Simulation summary

Crystal; Symmetry; System; Theory; Result
In2Ga4PAs5; Pmm2; -1.2% uniaxial strain along [001]; DFT-LDA; "energy difference ΔE with respect to the unstrained lattice 0.764 meV atom⁻¹; uniaxial stress σ (positive in tension) -0.859 GPa"
Al2BAs3; #119; biaxial ε∥ = -1.5%, (001) plane; GGA-PBEsol; "energy difference ΔE with respect to the unstrained lattice 4.092 meV atom⁻¹; average in-plane stress (tensile positive) -2.263 GPa"
ZnCd3S3Te; #156; biaxial ε∥ = +1.5%, (0001) plane; PET-OMat-S (machine-learned potential); "energy difference ΔE with respect to the unstrained lattice 2.620 meV atom⁻¹; average in-plane stress (tensile positive) 1.026 GPa"
ZnTe; #181; biaxial ε∥ = -1.2%, (11-20) plane; GGA-PBEsol; "energy difference ΔE with respect to the unstrained lattice 2.553 meV atom⁻¹; average in-plane stress (tensile positive) -1.269 GPa"
MgO; -; +3% [001]/[110] shear strain; r²SCAN; "energy difference ΔE with respect to the unstrained lattice 4.086 meV atom⁻¹; τ_shear 4.701 GPa"
NbTaAu2Ag4S8; #115; biaxial ε∥ = -1%, (001) plane; SevenNet-0+D3(BJ) (machine-learned potential); "energy difference ΔE with respect to the unstrained lattice 0.772 meV atom⁻¹; average in-plane stress (tensile positive) -0.481 GPa"
GaAlP2; P-4m2; +1% biaxial strain in the (001) plane; PET-OMAD-S (machine-learned potential); "energy difference ΔE with respect to the unstrained lattice 1.478 meV atom⁻¹; average in-plane stress (tensile positive) 1.162 GPa"
zinc-blende CdS; #216; +2% [110] uniaxial strain, lateral dimensions fixed; PET-OMAD-S (machine-learned potential); "energy difference ΔE with respect to the unstrained lattice 2.709 meV atom⁻¹; uniaxial stress σ (positive in tension) 1.736 GPa"
K2CaSn2S4; C2/m; +3.6% biaxial strain in the (100) plane, other dimensions held; GGA-PBEsol; "energy difference ΔE with respect to the unstrained lattice 11.75 meV atom⁻¹; average in-plane stress (tensile positive) 1.627 GPa"
Pd8Te; #139; uniaxial strain ε = +2% along [001]; GFN1-xTB (tight binding); "energy difference ΔE with respect to the unstrained lattice 0.780 meV atom⁻¹; uniaxial stress σ (positive in tension) 1.292 GPa"
hexagonal-diamond Ge; -; +1.5% [0001]/[11-20] shear strain; DFT-LDA; "energy difference ΔE with respect to the unstrained lattice 0.631 meV atom⁻¹; τ_shear 0.608 GPa"
LiHgBr3; C2/m; -1% biaxial strain in the (001) plane; rVV10; "energy difference ΔE with respect to the unstrained lattice 0.488 meV atom⁻¹; average in-plane stress (tensile positive) -0.271 GPa"
Tl3La3S3TeSe2; #8; +3.6% [100]/[010] shear strain; r2SCAN+rVV10; "energy difference ΔE with respect to the unstrained lattice 3.068 meV atom⁻¹; τ_shear 0.875 GPa"
Ga4Ni3CoGe4; #121; uniaxial strain ε = -2.4% along [110]; PET-OMat-S (machine-learned potential); "energy difference ΔE with respect to the unstrained lattice 3.528 meV atom⁻¹; uniaxial stress σ (positive in tension) -3.151 GPa"
Cu; -; +5.4% [001]/[110] shear strain; GFN1-xTB (tight binding); "energy difference ΔE with respect to the unstrained lattice 4.051 meV atom⁻¹; τ_shear 1.606 GPa"
HgAu2SiS3Te; #8; biaxial ε∥ = +0.75%, (001) plane; B3PW91; "energy difference ΔE with respect to the unstrained lattice 0.248 meV atom⁻¹; average in-plane stress (tensile positive) 0.280 GPa"